DFT results

r2SCAN run on barium titanium ruthenium oxide Ba4TiRuO8 in Cmmm, uniaxial strain ε = -1.5% along [010] finished: V/N = 15 Å^3/atom
HLE17 run on Sr2CrTaO6 in Fm-3m, spins alternating (001) planes finished: total magnetic moment per atom = 0.0 μB/atom
r2SCAN run on silver sulfide AgS in C2/c finished: average DOS within approximately ±0.4 eV of the Fermi level = 0.388 states/eV per atom, Voigt–Reuss–Hill shear modulus = 14.54 GPa, Young's modulus E in the Hill approximation = 39.73 GPa, Poisson's ratio (Voigt–Reuss–Hill average) = 0.366, v_L (polycrystal) = 3.433 km s⁻¹, polycrystalline transverse sound velocity = 1.579 km s⁻¹
HSE06 run on BaTeCl in C2/m finished: computed smallest valence-to-conduction band gap at the same k-point = 2.523 eV, hole conductivity effective mass (directional harmonic mean) = 1.125 m_0
LDA run on TaSSe, free-standing 2D crystal (remark: doubtful) finished: E_vac − E_F = 5.9 eV
HSE06+BSE run on high-temperature hexagonal barium monoaluminate finished: index of refraction at 589 nm (excitons included) = 1.792 [experimental value: BaAl2O4 (P63): refractive index 1.683 (at 589 nm)]
r2SCAN+rVV10 run on ruthenium iron phosphide RuFeP4 in P2/m, -1% isotropic strain within the (001) plane finished: conduction-band effective mass = 1.13 m_0
r2SCAN run on In2PdBr4Cl2 in I4/mmm, uniaxial strain ε = -1.5% along [001] finished: V/N = 28 Å^3/atom